DFT results

- rhombohedral NaYSSe [R3m, No. 160], P incorporated on the Se sublattice, 1-in-7 replacement: HISS (remark: doubtful: the run may have ended in a false, metastable or unconverged electronic or spin state) calculated largest gap near EF 2.328 eV, calculated ε(lowest unoccupied) − ε(highest occupied) 0.000 eV, maximum atom-resolved spin moment 0.559 μB